Crystal & Space group & Case & Theory & Result \\
\hline
rhombohedral CaO3Zr & R-3, rhombohedral & - & r²SCAN & vibrational Helmholtz free energy at 50 K 63 meV atom⁻¹; vibrational Helmholtz free energy at 100 K 62 meV atom⁻¹; vibrational Helmholtz free energy at 200 K 54 meV atom⁻¹; vibrational Helmholtz free energy at 298 K 38 meV atom⁻¹; vibrational Helmholtz free energy at 600 K -47 meV atom⁻¹; vibrational Helmholtz free energy at 1000 K -217 meV atom⁻¹ \\
tetragonal CaO3Ti perovskite & - & conduction electrons & HSE06 + SOC & thermoelectric power at 600 K and a carrier density of 1e+18 cm⁻³ -725 μV K⁻¹; thermoelectric power at 600 K and a carrier density of 1e+19 cm⁻³ -527 μV K⁻¹; thermoelectric power at 600 K and a carrier density of 1e+20 cm⁻³ -329 μV K⁻¹; thermoelectric power at 600 K and a carrier density of 1e+21 cm⁻³ -141 μV K⁻¹ \\